formula & space group & theory & energy relative to the composition-weighted average of Nb$_2$RhAl$_3$ and Nb$_2$RuAl$_3$ in their P63/mmc forms [meV per atom] \\
\hline
Nb4RuRhAl6 & P-3m1 & RPA@r2SCAN & -2.374 \\